| formula | case | functional | remark | E − E_polar [meV per 10-atom cell] | absolute electrostatic potential step across it [V] | thickness measured from the bottom atomic plane to the top atomic plane [angstrom] |
|---|---|---|---|---|---|---|
| CuInP₂S₆-type monolayer of CuGaP₂Se₆ | lowest form kept from a search in a 2×1 cell, on the polar form's lattice, space group P21 | r2SCAN+rVV10 | not checked against measurements; only roughly relaxed, and may have returned to the polar or another known form | -44 | 0.00 | 3.72 |